Within AM05, a V$_\text{Rh}^{0}$ center (site 2 of 3) in Rh$_3$NiAl$_6$ [P3m1, No. 156] (30-atom supercell, referenced to the pure elements) (remark: doubtful: it includes the strain energy of another functional's geometry) is found to have a formation energy of 2.33 eV.
Within r2SCAN, Sr$_2$MgZn(110) [P4/mmm, No. 123] (8.2-Å-thick slab) is found to have an electron work function of 2.67 eV.